Computed values

Task: estimate the r2SCAN+rVV10 result for the etch step (*Si)(*SiH)2SiBr + HBr(g) → (*Si)(*SiH)SiBr2 + *SiH2 (HBr breaking the Si-Si chain bond) on H/Si(110) at a coverage of one H on every top-layer Si atom (lateral cell size: 1.25 nm²).
Answer: length of the new Si-Br bond in the product 2.28 Å and length of the new Si-H bond in the product 1.51 Å